Simulation summary

r2SCAN+D3(BJ)-ATM gives the (100) surface of hafnium titanium molybdenum nitride HfTi4MoN6 (C2/m, #12) (9.1 Å film) a density of states within about 0.2 eV of the Fermi level of 0.345 states/eV per atom.

r2SCAN+rVV10 predicts that a freestanding sheet of tantalum selenide TaSe2 (R-3m, #166) (4 layers) has a density of states within about 0.2 eV of the Fermi level of 0.539 states/eV per atom.